Simulation summary

With r²SCAN+rVV10, we obtain for the reaction Ga-O-H* + SiH(NMe2)3 → Ga-O-SiH(NMe2)2* + HNMe2 (next cycle's ligand exchange; following O-H* + GaMe3 → O-GaMe2* + CH4 and then O-GaMe2* + H2O → O-GaMe(OH)* + CH4 and then O-GaMe(OH)* + H2O → O-Ga(OH)2* + CH4; the grafted Ga is bonded to one O and one OH of the surface) on α-cristobalite SiO2(101) with 4.9 single silanols per nm² (1.63 nm² cell) (remark: the starting surface has a lower form) a d(Si–O) of the new bond in the product of 1.63 Å.